Task: estimate the r²SCAN+U result for NiMnF4 (space group P21/c).
Answer: density ρ 4.74 g/cm³ and formation energy with respect to competing phases 22 meV atom⁻¹

Q: What does r²SCAN+rVV10 give for V4Se4S5I4 (space group P4/nmm)?
A: The density ρ is 4.12 g/cm³, the formation energy with respect to competing phases is 11 meV atom⁻¹ and the cohesive energy Ec is 3.76 eV per atom.

Q: What does DFT-r2SCAN give for Cs3YO3 (space group C2/m)?
A: The density ρ is 4.70 g/cm³, the formation energy with respect to competing phases is 32 meV atom⁻¹ and the cohesive energy Ec is 4.20 eV per atom.

Task: estimate the DFT-r2SCAN result for LaCrO4Cl (space group C2/m).
Answer: density ρ 3.79 g/cm³, formation energy with respect to competing phases -21 meV atom⁻¹ and cohesive energy Ec 5.44 eV per atom